Within PBEsol, CuAg17Zn12Al6 in Pm is found to have a modulus of rigidity of 31 GPa and a Young's modulus E of 85 GPa.

Within r²SCAN+rVV10, PbMgIn4Te4I4 in P3m1 is found to have a modulus of rigidity of 11 GPa and a Young's modulus E of 27 GPa.

TlIn3Ge4O14 in R-3m, no. 166 was studied in r2SCAN, where its modulus of rigidity equals 91 GPa and its Young's modulus E equals 241 GPa.

Within r²SCAN+rVV10, CaCN2 in R-3m, no. 166 is found to have a modulus of rigidity of 16 GPa and a Young's modulus E of 45 GPa.

VRe4B3 in I4/mcm, no. 140 was studied in r2SCAN, where its modulus of rigidity equals 115 GPa and its Young's modulus E equals 313 GPa.

CaYNiGa3 in Pmmn, no. 59 was studied in r2SCAN, where its modulus of rigidity equals 37 GPa and its Young's modulus E equals 93 GPa.

CaMnO2 in R-3m was studied in r²SCAN+U, where its modulus of rigidity equals 67 GPa and its Young's modulus E equals 172 GPa.

MnSbS2Br in C2/m, no. 12 was studied in r²SCAN+rVV10, where its modulus of rigidity equals 27 GPa and its Young's modulus E equals 67 GPa.

Within r2SCAN, Zr21S8 in I4/m, no. 87 is found to have a modulus of rigidity of 58 GPa and a Young's modulus E of 150 GPa.

Within r²SCAN+rVV10, Ba3AlN3 in P21/c, no. 14 is found to have a modulus of rigidity of 26 GPa and a Young's modulus E of 69 GPa.

Ac4TeSeS4 in Pmma, no. 51 was studied in r²SCAN+rVV10, where its modulus of rigidity equals 18 GPa and its Young's modulus E equals 50 GPa.

Within r²SCAN+rVV10, Cs2Zn3Se4 in Ibam, no. 72 is found to have a modulus of rigidity of 18 GPa and a Young's modulus E of 44 GPa.

Co3GeAs2 in Pnma was studied in r2SCAN, where its modulus of rigidity equals 102 GPa and its Young's modulus E equals 256 GPa.

Within r²SCAN+rVV10, Ag2HgSnTeS3 in Cm, no. 8 is found to have a modulus of rigidity of 13 GPa and a Young's modulus E of 35 GPa.

CoTaTe2 in P21/c, no. 14 was studied in r2SCAN, where its modulus of rigidity equals 16 GPa and its Young's modulus E equals 41 GPa.

Within r2SCAN, Li6Zr2O7 in C2/c is found to have a modulus of rigidity of 71 GPa and a Young's modulus E of 178 GPa.

Within r²SCAN+rVV10, As6S5 in P1, no. 1 is found to have a modulus of rigidity of 5 GPa and a Young's modulus E of 13 GPa.

Within r2SCAN, MgHf2TiN4 in P3121, no. 152 is found to have a modulus of rigidity of 185 GPa and a Young's modulus E of 446 GPa.

Within r2SCAN, SnIr2O6 in Pmma is found to have a modulus of rigidity of 101 GPa and a Young's modulus E of 268 GPa.

Within r2SCAN, Ti3VO6 in Pc, no. 7 is found to have a modulus of rigidity of 85 GPa and a Young's modulus E of 227 GPa.

Ni4Al3Ge in Im-3m, no. 229 was studied in r2SCAN, where its modulus of rigidity equals 71 GPa and its Young's modulus E equals 188 GPa.

Within r2SCAN, MgAl12 in R-3, no. 148 is found to have a modulus of rigidity of 42 GPa and a Young's modulus E of 108 GPa.

BaSc8As5Se5 in P2/m, no. 10 was studied in r2SCAN, where its modulus of rigidity equals 42 GPa and its Young's modulus E equals 104 GPa.

Within r2SCAN, MgNb3O6 in P-62m is found to have a modulus of rigidity of 70.8 GPa and a Young's modulus E of 184 GPa.

Within r2SCAN, Gd4Cr4SiO20 in I41/amd is found to have a modulus of rigidity of 36 GPa and a Young's modulus E of 97 GPa.

Within r2SCAN, In4Al2O9 in Cmcm, no. 63 is found to have a modulus of rigidity of 84 GPa and a Young's modulus E of 220 GPa.

WSi2O7 in P42212 was studied in r2SCAN, where its modulus of rigidity equals 51 GPa and its Young's modulus E equals 126 GPa.

Within r2SCAN, Co5Sn11Ru3Te13 in P-1, no. 2 is found to have a modulus of rigidity of 52 GPa and a Young's modulus E of 128 GPa.

Within r2SCAN, Lu7ThV8O24 in Pm is found to have a modulus of rigidity of 80 GPa and a Young's modulus E of 212 GPa.

LiVO3 in P21/c, no. 14 was studied in r²SCAN+U, where its modulus of rigidity equals 23 GPa and its Young's modulus E equals 59 GPa.

LaCuS2 in P21/c, no. 14 was studied in r2SCAN, where its modulus of rigidity equals 39 GPa and its Young's modulus E equals 99 GPa.

Within r2SCAN, TaIr4Ge in C222, no. 21 is found to have a modulus of rigidity of 133 GPa and a Young's modulus E of 346 GPa.